{"compound": "Ti2Pd3In", "space_group": "P-3m1, no. 164", "system": "Zr_Ti (next to 3 In, 8 Pd and 3 Ti), 1 in every 12 substituted", "method": "DFT (r2SCAN)", "substitution energy [eV]": -0.29}
{"compound": "Ni2BiSbO8", "space_group": "Imm2, no. 44", "method": "CHGNet 0.3.0 (machine-learned potential)", "shear modulus (Hill average) [GPa]": 33.51, "Young's modulus (Hill average) [GPa]": 91.67, "highest zone-centre vibration of the computed cell [cm⁻¹]": 620.9, "energy of mixing from NiBiO4 and NiSbO4 in the I41md structure [meV/atom]": 3.084, "Poisson's ratio (Hill average)": 0.368, "longitudinal speed of sound in a polycrystal [km/s]": 4.855}